C4H11NO2 (P21/c) (at 1.5 GPa) was studied in r²SCAN+D3(BJ) (remark: without LO-TO splitting), where its ω_max(Γ) equals 3506 cm⁻¹. Within PBEsol, InGeBi (Cm) (remark: without LO-TO splitting) is found to have an ω_max(Γ) of 156 cm⁻¹. Cu2NiSn intermetallic (P4/mmm) (under uniaxial strain of -4.5% in the [110] direction, other dimensions fixed) was studied in r2SCAN (remark: without LO-TO splitting), where its ω_max(Γ) equals 277 cm⁻¹. Within SevenNet-0 (machine-learned potential), LaAsS4 (I4_1/a) (remark: without LO-TO splitting) is found to have an ω_max(Γ) of 332 cm⁻¹. CrCo7 intermetallic (P-6m2) was studied in PBEsol (remark: doubtful; without LO-TO splitting), where its ω_max(Γ) equals 309 cm⁻¹. LaSc4Ga5 intermetallic (P4/mmm) was studied in PET-OMAD-S (machine-learned potential) (remark: without LO-TO splitting), where its ω_max(Γ) equals 231 cm⁻¹. Within SevenNet-0 (machine-learned potential), Nb6Cr5Ni intermetallic (Immm) (remark: without LO-TO splitting) is found to have an ω_max(Γ) of 250 cm⁻¹. LuPt5 (P6/mmm) was studied in PET-OMat-S (machine-learned potential) (remark: without LO-TO splitting), where its ω_max(Γ) equals 246 cm⁻¹. Within MACE-MPA-0 (machine-learned potential), MgCdHg4S2Se4 (P1) (remark: without LO-TO splitting) is found to have an ω_max(Γ) of 287 cm⁻¹. Within PET-MAD-S 1.6+D3(BJ) (machine-learned potential), Ag2TeI6 (R-3) (remark: without LO-TO splitting) is found to have an ω_max(Γ) of 167 cm⁻¹. Within SevenNet-0+D3(BJ) (machine-learned potential), ordered Hf0.8Zr0.2SSe (P3m1) (remark: without LO-TO splitting) is found to have an ω_max(Γ) of 328 cm⁻¹. aluminum fluoride (Al2F3) (C2/m) was studied in PET-MAD-S 1.6 (machine-learned potential) (remark: without LO-TO splitting), where its ω_max(Γ) equals 630 cm⁻¹.